First-principles data

CoPdP2O7 (C2) was studied in r2SCAN+U, where its mean electron mass equals 2.50 m_e.
Zn₅Co₂La (Immm, No. 71) was studied in r2SCAN, where its mean Bader basin volume (La) equals 22.3 Å³, its mean Bader basin volume (Co) equals 15.3 Å³ and its mean Bader basin volume (Zn) equals 16.0 Å³.
Fe₃Sb₂O₄Br₄ (Cmce, No. 64) was studied in HSE06, where its theoretical least direct gap equals 2.79 eV and its theoretical band gap with spin-orbit coupling equals 2.75 eV.
Within r2SCAN, Sn₂Ga₂CaSr (P6₃/mmc, No. 194) is found to have a width of hyperbolic range of 0.02 eV and a mean interband ε2 from 800 to 2500 nm of 15.
Eu₂BaSi₃O₁₀ (P2₁/m, No. 11) was studied in r2SCAN shifted to the HSE06 gap, where its onset of direct absorption at 1 per μm equals 3.39 eV, its theoretical onset above band gap equals 0.01 eV, its onset of direct absorption at 10 per μm equals 3.67 eV, its direct absorption at 589 nm equals 0.00 per μm and its efficiency of an ideal solar cell 0.5 μm thick by direct absorption equals 1.7 %.
Within r2SCAN, BaCuAuSn2 (I-4m2) is found to have an electrons per atom (filled shells, Sn 5s) of 1.6, a band centre from the Fermi level (filled shells, Sn 5s) of -7.36 eV, an electrons per atom (filled shells, Sn 5p) of 3.3 and a band centre from the Fermi level (filled shells, Sn 5p) of -2.60 eV.
Zn₂Ag₂CaBa (P3̄m1, No. 164) was studied in r2SCAN (remark: metallic, and in good metals electrons carry most of the heat), where its electronic thermal conductivity by Wiedemann Franz at 300 K (PBEsol) equals 23 W/(m K), its bulk over shear modulus equals 3.78, its longitudinal sound speed equals 3.11 km/s, its transverse sound speed equals 1.38 km/s, its mean sound speed equals 1.55 km/s, its Debye temperature equals 157 K and its minimum lattice thermal conductivity equals 0.38 W/(m K).
KHC₄O₄Cl₂ (P1, No. 1) was studied in r2SCAN, where its elastic constant (C45) equals -0.8 GPa, its elastic constant (C46) equals -6.1 GPa and its elastic constant (C56) equals -1.1 GPa.
Within r2SCAN, ZnNiCoFe (F4̄3m, No. 216) is found to have an absorption of a small sphere in water (400 to 700 nm) of 13 μm²/μm³ and an absorption of a small sphere in water (700 to 1350 nm) of 5.7 μm²/μm³.
Within r2SCAN, SrAuTeO6 (C2) is found to have a volume of 14.7 Å³/atom.
Within r2SCAN+rVV10, TmDyNa₂Te₄ (P2/m, No. 10) is found to have a nearest neighbours (Tm–Te) of 3.05 Å, a nearest neighbours (Dy–Te) of 3.07 Å and a nearest neighbours (Na–Te) of 3.19 Å.
Within r2SCAN + SOC, BeNa₆O₄ (P6₃mc, No. 186) is found to have a r2SCAN gap with the coupling of 2.71 eV.